First-principles data

We ran r²SCAN+SOC on a neutral C interstitial in Pd8Si2P (P-1) (33-atom cell) and found that its density of states within about 0.4 eV of the Fermi energy is 0.300 states/eV per atom.

We ran r2SCAN on Ga substituting for Au (next to 4 Ag and 8 Au) in Au5Ag4 (I4/mmm) (1 in 15) (remark: doubtful) and found that its density of states within about 0.4 eV of the Fermi energy is 0.296 states/eV per atom.

When a neutral aluminum vacancy defect (site 1 of 4) in Mg3LaAl8 (P3) (supercell of 36 atoms) is calculated with r²SCAN+SOC, the density of states within about 0.4 eV of the Fermi energy is 0.421 states/eV per atom.

We ran r²SCAN+D3(BJ)-ATM on Au substituting for Pd (next to 4 Ag, 2 Nb and 6 Pd) in NbPd5Ag2 (I4/mmm) (1 in 20) and found that its density of states within about 0.4 eV of the Fermi energy is 0.452 states/eV per atom.

When Fe2Pd5Au (Pbam) is calculated with r²SCAN+rVV10, the density of states within about 0.4 eV of the Fermi energy is 0.714 states/eV per atom, the spin polarization near the Fermi level is -56.68 % and the maximum local spin moment is 3.597 μB.

When a neutral manganese vacancy defect in YMnC2 (P63/mmc) (supercell of 32 atoms) is calculated with HISS, the density of states within about 0.4 eV of the Fermi energy is 0.185 states/eV per atom, the spin polarization near the Fermi level is -33.62 %, the net spin magnetization integrated over the cell is 23.4 μB and the maximum local spin moment is 3.671 μB.

We ran LDA on a tungsten substitutional on niobium (site 3 of 4) in Nb2CN (P3m1) (x_W = 25%) and found that its density of states within about 0.4 eV of the Fermi energy is 0.385 states/eV per atom.

When RuPt8 (I4/mmm) is calculated with HISS, the density of states within about 0.4 eV of the Fermi energy is 0.890 states/eV per atom.

We ran HSE06 on a silver substitutional on platinum in LaPtCu4 (P-6m2) (1 in every 6 substituted) and found that its density of states within about 0.4 eV of the Fermi energy is 0.391 states/eV per atom.

We ran r²SCAN+D3(BJ) on an antimony substitutional on tellurium in PuNTe (P4/nmm) (x_Sb = 25%) and found that its density of states within about 0.4 eV of the Fermi energy is 0.758 states/eV per atom, its spin polarization near the Fermi level is 68.60 %, its net spin magnetization integrated over the cell is 16.23 μB and its maximum local spin moment is 3.770 μB.

When HfNb7Al2C6 (P3m1) is calculated with LDA, the density of states within about 0.4 eV of the Fermi energy is 0.254 states/eV per atom.

We ran vdW-DF3-opt2 on Nb7S12 (C2/m) and found that its density of states within about 0.4 eV of the Fermi energy is 0.560 states/eV per atom.

When Mo3VS3Te5 (P1) is calculated with rMS-RPBEl, the density of states within about 0.4 eV of the Fermi energy is 0.323 states/eV per atom.

When an iron substitutional on platinum (next to 12 Cu) in Pt3AgCu8 (Pmmm) (1 in every 12 substituted) is calculated with r²SCAN+rVV10, the density of states within about 0.4 eV of the Fermi energy is 0.407 states/eV per atom, the spin polarization near the Fermi level is -14.69 %, the net spin magnetization integrated over the cell is 3.693 μB and the maximum local spin moment is 3.245 μB.

We ran r²SCAN-L on a neutral indium vacancy defect in ZrAg2In (Fm-3m) (supercell of 32 atoms) and found that its density of states within about 0.4 eV of the Fermi energy is 0.402 states/eV per atom.

When BaPtBiO6 (P312) is calculated with optB86b-vdW, the density of states within about 0.4 eV of the Fermi energy is 0.622 states/eV per atom.

When TiSn3NbS10 (P3m1) is calculated with HSE06+D3(BJ), the density of states within about 0.4 eV of the Fermi energy is 0.169 states/eV per atom.

When Ti3Ga (Pm-3n) is calculated with HISS, the density of states within about 0.4 eV of the Fermi energy is 0.930 states/eV per atom.

We ran HSE06 on Au2Ag3 (I4/mmm) and found that its density of states within about 0.4 eV of the Fermi energy is 0.217 states/eV per atom.

We ran r2SCAN on LaPdCuZn (R3m) and found that its density of states within about 0.4 eV of the Fermi energy is 0.571 states/eV per atom.

When Ba2Al (I4/mmm) is calculated with MS-PBEl, the density of states within about 0.4 eV of the Fermi energy is 0.853 states/eV per atom.

When a silver substitutional on titanium in TiAl2 (Cmmm) (x_Ag = 12.5%) is calculated with HSE12s, the density of states within about 0.4 eV of the Fermi energy is 0.331 states/eV per atom.

When Nb2TaAu2 (Fmmm) is calculated with HSE06, the density of states within about 0.4 eV of the Fermi energy is 0.508 states/eV per atom.

When Au3SnSb2 (I4/mmm) is calculated with LDA, the density of states within about 0.4 eV of the Fermi energy is 0.427 states/eV per atom.